{"compound": "Mo(110), with half a layer of O in threefold hollows (2×1)", "system": "surface Mo atom (bonded to O and 10 Mo, and to 2 O of the adsorbate; 1.1 Å below the adsorbate-free surface's top heavy atom) beside reacted acetylacetone (enol) (split into C5H7O2 (on Mo) and H (on Mo)), coverage 0.89 per nm²", "method": "PBEsol ΔSCF on r2SCAN+rVV10 geometries", "remark": "its lab check passed, but had no case like this; other products may be lower", "core-level Mo 3d5/2 binding energy (from the Fermi level, calibrated to one measured line) [eV]": 228.38, "core-level Mo 3d5/2 binding-energy shift (relative to the substrate's own line) [eV]": 0.48}
{"compound": "TiN(100) + 2.8 H/nm² (adsorbed on the bare surface)", "system": "reaction 1/2 H2(g) → H(surface), 0.71 nm^2 surface supercell", "method": "r2SCAN+rVV10", "remark": "not checked against measurements", "mean reaction energy (from zero up to this coverage) [eV]": 0.16, "mean reaction energy (from 1.4 per nm² up to this coverage) [eV]": 0.21}
{"compound": "NiAl(110) + 13.0 Br/nm² (adsorbed on the bare surface)", "system": "removal of one surface atom as NiBr2(g), 0.92 nm^2 surface supercell", "method": "rev-vdW-DF2//r2SCAN+rVV10", "remark": "not checked against measurements; a rebuilt layer, which a real surface needn't reach; an upper bound", "removal energy (at the easiest site found, with any ligands taken from the surface) [eV]": 4.05}
{"compound": "alpha-Al2O3", "space_group": "R-3c", "system": "Fe incorporated on the Al sublattice, neutral charge state, spin moment 5 μ_B, orientationally averaged", "method": "HSE06 (partly with r2SCAN force constants) + T-matrix and Boltzmann transport", "remark": "the same calculation in r2SCAN missed its lab check; leaves out scattering by the defect's spin or reorientation", "threshold defect concentration (lowering the lattice thermal conductivity at 300 K by 10%) [cm⁻³]": 8.8e+19}
{"compound": "non-crystalline In–Ga–Zn oxide with [In]:[Ga]:[Zn] = 1:1:4", "system": "Zn atom (bonded to 4 O at 1.90 to 2.04 Å) (the lower in coupling of 2 such), sample 1, generated by quenching, no defect introduced", "method": "HSE06 on r2SCAN geometries", "remark": "such values missed their lab check; a learned potential made the glass", "quadrupole coupling C_Q of ⁶⁷Zn [MHz]": -19.0}
{"compound": "adsorbate-free Ru (0001) facet", "system": "surface Ru atom (bonded to 9 Ru, and to S of the adsorbate; level with the adsorbate-free surface's top heavy atom) beside intact adsorbed thiophene, adsorbate coverage of 0.99 per nm²", "method": "RPBE ΔSCF on r2SCAN+rVV10 geometries", "remark": "its lab check passed, but had no case like this; at best metastable, as a reacted form is lower", "core-level Ru 3d5/2 binding energy (from the Fermi level, calibrated to one measured line) [eV]": 279.72, "core-level Ru 3d5/2 binding-energy shift (relative to the substrate's own line) [eV]": -0.28}
{"compound": "amorphous SiO2 with 4.1 OH per nm²", "system": "tricarbonyl(cycloheptatriene)molybdenum adsorbed on a full inhibitor layer of trimethoxy(propyl)silane (bound by Si(nPr)(OMe)3 + H* → SiC5H13O2* + CH4O; 2.8 per nm²), less one molecule per cell,, 1.45 nm² cell", "method": "transition-state theory on optB88-vdW//r2SCAN+rVV10", "remark": "not checked against measurements; one patch of a glass that a learned potential made; the slab has a lower form; with estimated vibrations", "Arrhenius activation energy of molecular desorption (250 °C) [eV]": 1.12, "log10 of the rate constant of molecular desorption in s⁻¹ (150 °C)": 4.6, "log10 of the rate constant of molecular desorption in s⁻¹ (250 °C)": 7.2, "log10 of the rate constant of molecular desorption in s⁻¹ (350 °C)": 8.9}
{"compound": "β-Si3N4", "system": "Ir incorporated on the Si sublattice, lowest-energy configuration for each charge state", "method": "HSE06", "remark": "not checked against measurements", "lowest principal value of the elastic dipole (positive if it expands the crystal) (charge +1, Fermi level at the valence band top) [eV]": 2.5, "middle principal value of the elastic dipole (positive if it expands the crystal) (charge +1, Fermi level at the valence band top) [eV]": 12.4, "highest principal value of the elastic dipole (positive if it expands the crystal) (charge +1, Fermi level at the valence band top) [eV]": 12.6}
{"compound": "beta-Ga2O3", "system": "Pt incorporated on the Ga sublattice, 4i lattice site, nearest-neighbour shell of 6 O atoms, mean separation 2.00 Å", "method": "DD-RSH-CAM", "remark": "spin-orbit coupling matters here, and is left out; less sure for a partly filled d or f shell; a lower state may be missing; the host's gap may be too wide", "transition level above valence band (+1/0) [eV]": 4.37, "transition level below conduction band (+1/0) [eV]": 1.37, "transition level above valence band (0/-1) [eV]": 5.06, "transition level below conduction band (0/-1) [eV]": 0.69}
{"compound": "the reaction CH3CHCH2* → CH2CHCH2* + H* on Si-terminated CoSi2(111)", "method": "harmonic transition-state theory on r2SCAN+rVV10//rev-vdW-DF2", "remark": "the same calculation in rev-vdW-DF2 missed its lab check on barriers", "log10 of the forward rate constant in s⁻¹ (200 °C)": 6.1, "log10 of the forward rate constant in s⁻¹ (300 °C)": 7.4, "log10 of the forward rate constant in s⁻¹ (400 °C)": 8.3, "log10 of the backward rate constant in s⁻¹ (300 °C, per site at unit coverages)": 4.9, "log10 of the reaction probability per collision from the gas (300 °C)": -2.3}
{"compound": "gas-phase reaction BiH2(SiMe3) → BiH2 + SiMe3", "method": "a collision-limit estimate on ωB97M(2)//PBE0-D3(BJ)", "remark": "not checked against measurements", "log10 of an upper bound on the high-pressure rate constant in s⁻¹ (200 °C)": -8.0, "log10 of an upper bound on the high-pressure rate constant in s⁻¹ (300 °C)": -3.5, "log10 of an upper bound on the high-pressure rate constant in s⁻¹ (400 °C)": -0.4}
{"compound": "polar orthorhombic ZrO2", "system": "Ag in an interstitial position, each chemical potential set to the energy per atom of the pure element", "method": "r2SCAN with HSE06 band edges", "remark": "a lower state may be missing; not checked against measurements", "formation energy with Fermi level in mid gap [eV]": 5.43, "most stable charge with Fermi level in mid gap [e]": 1}
{"compound": "the reaction CH3* → CH2* + H* on Ni/Si-terminated NiSi(111)", "method": "rev-vdW-DF2", "C-H distance in the transition state (breaking bond) [Å]": 1.87, "magnitude of the transition state's imaginary frequency (rigid slab) [cm-1]": 629, "net Bader charge on the adsorbate in the transition state [e]": -1.00, "zero-point correction to the forward barrier [eV]": -0.14}
{"compound": "gas-phase ligand-exchange reaction NbI5 + AlCl3 → NbClI4 + AlCl2I", "method": "PBE0-D3(BJ)//ωB97X-D3(BJ)", "remark": "not checked against measurements", "reaction enthalpy at 298 K [kJ/mol]": 3.4}
{"compound": "gas-phase dissociation AlMe(NHtBu)⁺ → AlMe + NHtBu⁺ (rearranged)", "method": "ωB97M-V//ωB97X-D3(BJ)", "remark": "not checked against measurements", "dissociation energy at 0 K [eV]": 1.78}
{"compound": "a-InGaO (In:Ga = 1:1)", "system": "O atom (neighbours Ga at 1.87 Å (which has 5 O), Ga at 1.89 Å (5 O), In at 2.07 Å (5 O); 3.64 Å from the defect) at an O vacancy (charge +2; the missing O was bonded to 3 In; nearest metals In at 1.9 Å, In at 2.3 Å, In at 2.4 Å, In at 3.1 Å and Ga at 3.2 Å)", "method": "r2SCAN with half a core hole", "remark": "such values missed their lab check; a learned potential made the glass", "shift of the onset of the O K-edge absorption (relative to the same atom without the defect) [eV]": -1.09, "shift of the centroid of the O K-edge absorption (relative to the same atom without the defect) [eV]": 0.23}
{"compound": "gaseous Mo(C2H4)(CO)2⁻", "system": "doublet, anion of: dicarbonyl(ethylene)molybdenum", "method": "ωB97X-D3(BJ)", "Hirshfeld charge on the Mo atom [e]": 0.26, "Hirshfeld charge on the ethylene ligand [e]": -0.49, "least positive Hirshfeld charge on one carbonyl ligand [e]": -0.42, "most positive Hirshfeld charge on one carbonyl ligand [e]": -0.34, "Hirshfeld spin population on the Mo atom": 0.67, "Hirshfeld spin population on the ethylene ligand": 0.07}
{"compound": "GeH4 on the bare tantalum (110) surface", "system": "coverage 0.81 per nm², reacted: split into GeH (on Ta) and 3 × H (on Ta), 3 Ge-H bonds opened", "method": "rev-vdW-DF2", "remark": "the same calculation in r2SCAN+rVV10 missed its lab check", "reactive adsorption energy from the gas (negative if exothermic) [eV]": -4.78}
{"compound": "the second transition state in the aqueous cleavage of the Si-O bond of Si(OH)3-OH by two HF", "system": "3 further explicit waters, etchant at 1 mol/L, its parts already together, associative path; at this point: 3 H transfers", "method": "ωB97M-V/SMD//B3LYP-D4", "Si-O Wiberg bond order (bond to the leaving group)": 0.41, "intrinsic atomic orbital charge on the central Si [e]": 1.93, "intrinsic atomic orbital charge on the leaving O [e]": -0.74}
{"compound": "SiH on the (111) surface of rhodium", "method": "rev-vdW-DF2", "shortest bond from adsorbate Si to surface Rh [Å]": 2.30, "Si-H bond length within the adsorbate [Å]": 1.50}
{"compound": "baddeleyite-type HfO2", "system": "Mo in an interstitial position, total spin moment of 0 μB in the +6 charge state and 1 μB in the +5 charge state", "method": "HISS", "remark": "an unsure charge correction", "mass-weighted displacement ΔQ between the charge states (+6/+5) [amu^½ Å]": 2.20, "largest displacement of an atom between the charge states (+6/+5) [Å]": 0.10}
{"compound": "Si3Ge (P-4m2) with Al on 4.17% of the Si sites (1.5×10²¹ cm⁻³)", "system": "ordered alloy, periodic array of neutral dopants, site beside 2 Si and 2 Ge, at the undoped r2SCAN lattice, site symmetry mm2, no spin-orbit coupling", "method": "TASK on r2SCAN geometries", "remark": "not checked against measurements; another form is close in energy, and other methods may prefer it", "Fermi level below the valence band edge (undoped host with as many holes in rigid bands) [eV]": 0.479, "density of states at the Fermi level (undoped host with as many holes in rigid bands) [per eV per cm³]": 5.3e+21}
{"compound": "0.25 ML O(fcc)/Ir(111)-(2×2)", "system": "N atom (in C10H28N5Ta; bonded to 2 C and Ta; N-C 1.45 to 1.46 Å, N-Ta 2.01 Å; one of 3 alike) of reacted Ta(NMe2)5 (split into C10H28N5Ta (on Ir and O) and 2 × H (on Ir)), adsorbate coverage of 0.98 per nm²", "method": "r2SCAN ΔSCF on r2SCAN+rVV10 geometries", "remark": "its lab check passed, but had no case like this; other products may be lower", "core-level N 1s binding energy (from the Fermi level, calibrated to one measured line) [eV]": 397.75}
{"compound": "otherwise clean Si (001)-2×1 surface with −3.0% in-plane lattice strain", "system": "reaction SiH2* → SiH* + H* (decomposition of an adsorbed fragment; the group's H moves to a surface Si atom that is bonded to its site) bridging neighbouring atoms of two dimers in one row (Si and Si), periodic surface cell, 2.22 nm²", "method": "r2SCAN+rVV10", "remark": "a state with two lone dangling bonds may have a lower, spin-polarized form; its electronic state is in doubt", "length of the new H-Si bond in the product [Å]": 1.49}
{"compound": "gaseous La(OH)3", "system": "name: trihydroxolanthanum", "method": "ωB97M-V//ωB97X-D3(BJ)", "La 6s share of the extra electron's orbital in the relaxed anion [%]": 45, "La 5d share of the extra electron's orbital in the relaxed anion [%]": 14, "share of the extra electron's orbital in the relaxed anion that lies outside the free atoms' occupied shells [%]": 40, "root-mean-square radius of the extra electron's orbital in the relaxed anion [Å]": 3.7}
{"compound": "the reaction WO2Cl2* + SiH3* → WO2Cl* + SiH3Cl* on W(110)", "method": "harmonic transition-state theory on r2SCAN+rVV10//rev-vdW-DF2", "remark": "the same calculation in rev-vdW-DF2 missed its lab check on barriers; a pose with a barely broken bond is lower", "log10 of the forward rate constant in s⁻¹ (200 °C, per site at unit coverages)": 0.1, "log10 of the forward rate constant in s⁻¹ (300 °C, per site at unit coverages)": 2.4, "log10 of the forward rate constant in s⁻¹ (400 °C, per site at unit coverages)": 4.0}
{"compound": "HfP2", "space_group": "Pnma", "system": "r2SCAN structure, axes b < a < c", "method": "r2SCAN with spin–orbit coupling", "mean Fermi velocity [×10⁵ m/s]": 5.23}
{"compound": "dissociation of CF3CH2I⁻ into CF3CHI and H⁻ in the gas phase", "system": "parent molecule: 1,1,1-trifluoro-2-iodoethane", "method": "ωB97M-V//ωB97X-D3(BJ)", "remark": "not checked against measurements", "dissociation energy at 0 K [eV]": 4.59}
{"compound": "reactant complex of the gas-phase protolysis Ni(tmeda)Cl2 + N2H4 → Ni(NH2NH)(tmeda)Cl + HCl", "system": "triplet; tmeda: tetramethylethylenediamine", "method": "ωB97M-V//ωB97X-D3(BJ) (ωB97X-V for some structures)", "remark": "not checked against measurements", "enthalpy at 298 K relative to the separated reactants [kJ/mol]": -89.3}
{"compound": "Ge(100)-(2×1) with mixed SH/H termination, one SH and one H on every dimer, all SH on a common side of the row", "system": "etch step (*Ge)2(*GeH)Ge(SH) + HF(g) + HF(g) → (*Ge)2(*GeH)GeF + HF(g) + H2S(g) (HF replacing SH, with a second HF as the proton's relay), at a site where one Ge atom starts bonded to S at 2.26, Ge at 2.45, Ge at 2.46, Ge at 2.50 Å, 1.28 nm² cell", "method": "ωB97M-V//r2SCAN+rVV10", "remark": "not checked against measurements", "co-adsorption energy of both molecules before reaction (negative if bound) [eV]": -0.75, "reaction energy (from the separated reactants to the separated products) [eV]": 0.14, "reaction energy (from the separated reactants to the adsorbed products, before desorption) [eV]": -0.57, "desorption energy of both gaseous products [eV]": 0.71}
{"compound": "amorphous silicon nitride with 20 at.% incorporated H (SiN:H, simulated as Si44N62H26)", "system": "one HF molecule, static, min.-energy site, 1 cell, d(center–nearest atom) = 1.92 Å in pristine glass, min. contact d(H···N) = 1.45 Å", "method": "r2SCAN+rVV10", "remark": "the glass is a bond-switching model; for the intact gas, which may also react with the glass", "Bader charge of the molecule [e]": -0.13, "bond length in the molecule [Å]": 1.041, "largest displacement of an atom of the glass [Å]": 0.38, "strain energy of the glass [eV]": 0.18}
{"compound": "H2O on clean Si0.5Ge0.5(100)-p(2×2) with buckled dimers", "system": "molecular adsorption, coverage 0.82 nm⁻²", "method": "RPA@PBEsol//r2SCAN+rVV10", "remark": "this method missed its lab check; one random arrangement of the alloy", "adsorption energy (negative if bound) [eV]": -0.70}